First-principles data

With a mean-field microkinetic model on RPBE//rev-vdW-DF2 (worse than guessing on published processes), we obtain for ABC-type thermal ALD of Mo on Mo(321) (A = Mo(CH2CHCH2)Cp(CO)2, B = O₃, C = H₂) (doses: 10 Pa for 2 s then 100 Pa for 10 s then 100 Pa for 10 s, with 5 s purges) (remark: this model missed its lab check; every site acts as a step edge in the model; the precursor already loosens a ligand as it lands; the model has no sink for the precursor's carbon, so any that stays limits growth; saturation is unsure, as dense layers rebuild the surface; etching; that may be false, as this functional puts deposition too far uphill; etching may be this functional's error) a net Mo growth per cycle at 400 °C of -1.3 atoms/nm².